First-principles data

tetragonal rutile stannic oxide, C$_\text{O}$, charge +3, spin 1/2, about C1 symmetry, nucleus: Sn with 4 O at 1.96 to 2.12 Å and 1 C at 2.18 Å, 2.18 Å from the atom with the most spin by HSE06 (remark: this charge is never the stable one; a lower, rearranged state exists; the isotropic part lacks core polarization) → principal ¹¹⁹Sn hyperfine coupling constant of smallest magnitude -2558 MHz, ¹¹⁹Sn hyperfine A-tensor eigenvalue with the second-largest absolute value -2563 MHz, largest-magnitude principal value of the ¹¹⁹Sn hyperfine tensor -2809 MHz